Simulation summary

[r2SCAN+rVV10] unsupported (01-12) slab of corundum-type α-Al2O3 (space group R-3c) containing 8 cation layers, both surfaces with 1 × (2 F in place of one O) per 24 Å² cell each, indexed to a 4.8 Å × 4.8 Å × 13.0 Å cell (remark: not checked against measurements): surface stress σ_s parallel to the 4.75 Å side of the cell (+ tensile, − compressive) = 1.37 N/m, surface stress perpendicular to the 4.75 Å cell edge (tensile positive) = 2.24 N/m, magnitude of the surface shear stress along the 4.75 Å cell edge = 0.01 N/m